compound  symmetry  case  method  ground-state q_Bader(As) [e]  change in As Bader charge relative to the perfect crystal [e]
zinc-blende GaAs  F-43m  As on Ga's site next to O on As's site, charge -1, atom: As with 3 As at 2.50 to 3.03 Å, 1 Ga at 2.67 Å and 1 O at 2.75 Å, part of the defect  r2SCAN  0.09  0.76